Calculated properties

| compound | space group | functional | remark | result |
|---|---|---|---|---|
| SnMoO4 | I41md | r²SCAN | - | elongation of the Wulff shape 1.02; flatness of the Wulff polyhedron 1; surface area fraction of the dominant form on the equilibrium crystal shape 62 %; Wulff-averaged surface energy 0.865 J/m^2; E_f of a 5 nm nanoparticle -1.833 eV atom⁻¹ |
| Sc2Si2O7 | P21/c | r2SCAN+rVV10 | with most of the surface rearranged | elongation of the Wulff shape 1.11; flatness of the Wulff polyhedron 1.15; surface area fraction of the dominant form on the equilibrium crystal shape 24 %; Wulff-averaged surface energy 1.351 J/m^2; E_f of a 5 nm nanoparticle -3.298 eV atom⁻¹; ECS sphericity 0.92 |
| ScPt12B6 | Cmc21 | r²SCAN | - | elongation of the Wulff shape 1.06; flatness of the Wulff polyhedron 1.002; surface area fraction of the dominant form on the equilibrium crystal shape 21 %; Wulff-averaged surface energy 1.48 J/m^2; E_f of a 5 nm nanoparticle -0.212 eV atom⁻¹; ECS sphericity 0.96 |
| EuTiO3 | Pm-3m | r²SCAN | - | elongation of the Wulff shape 1; flatness of the Wulff polyhedron 1; Wulff-averaged surface energy 1.29 J/m^2; E_f of a 5 nm nanoparticle -3.334 eV atom⁻¹; ECS sphericity 0.97 |
| Ba6Zn7F26 | C2/m | r2SCAN+rVV10 | with most of the surface rearranged | elongation of the Wulff shape 1.02; flatness of the Wulff polyhedron 1.144; surface area fraction of the dominant form on the equilibrium crystal shape 27 %; Wulff-averaged surface energy 0.72 J/m^2; E_f of a 5 nm nanoparticle -3.315 eV atom⁻¹; ECS sphericity 0.93 |
| Bi3Se4 | R-3m | r2SCAN+D4 | with most of the surface rearranged | elongation of the Wulff shape 1; flatness of the Wulff polyhedron 1.76; surface area fraction of the dominant form on the equilibrium crystal shape 59 %; Wulff-averaged surface energy 0.18 J/m^2; E_f of a 5 nm nanoparticle -0.291 eV atom⁻¹ |
| Ba2VS4 | P21/m | r²SCAN | - | elongation of the Wulff shape 1.1; flatness of the Wulff polyhedron 1.04; surface area fraction of the dominant form on the equilibrium crystal shape 35 %; Wulff-averaged surface energy 0.326 J/m^2; E_f of a 5 nm nanoparticle -1.816 eV atom⁻¹; ECS sphericity 0.87 |
| Li3Rh2Ga | Fddd | r²SCAN | - | elongation of the Wulff shape 1.06; flatness of the Wulff polyhedron 1.03; surface area fraction of the dominant form on the equilibrium crystal shape 36 %; Wulff-averaged surface energy 1.131 J/m^2; E_f of a 5 nm nanoparticle -0.239 eV atom⁻¹; ECS sphericity 0.95 |
| CdZnTe2 | I-42d | r2SCAN+rVV10 | - | elongation of the Wulff shape 1.01; flatness of the Wulff polyhedron 1; surface area fraction of the dominant form on the equilibrium crystal shape 65 %; Wulff-averaged surface energy 0.40 J/m^2; E_f of a 5 nm nanoparticle -0.418 eV atom⁻¹; ECS sphericity 0.91 |
| AuCu3-type YSn3 | Pm-3m | r2SCAN+rVV10 | - | elongation of the Wulff shape 1; flatness of the Wulff polyhedron 1; surface area fraction of the dominant form on the equilibrium crystal shape 54 %; Wulff-averaged surface energy 0.659 J/m^2; E_f of a 5 nm nanoparticle -0.323 eV atom⁻¹; ECS sphericity 0.94 |
| Sc2SiTe | R-3m | r2SCAN+rVV10 | - | elongation of the Wulff shape 1; flatness of the Wulff polyhedron 1.03; surface area fraction of the dominant form on the equilibrium crystal shape 93 %; Wulff-averaged surface energy 0.845 J/m^2; E_f of a 5 nm nanoparticle -0.912 eV atom⁻¹; ECS sphericity 0.82 |
| CrIrO4 | Cmmm | r²SCAN | - | elongation of the Wulff shape 1.11; flatness of the Wulff polyhedron 1.38; surface area fraction of the dominant form on the equilibrium crystal shape 44 %; Wulff-averaged surface energy 1.64 J/m^2; E_f of a 5 nm nanoparticle -1.439 eV atom⁻¹; ECS sphericity 0.90 |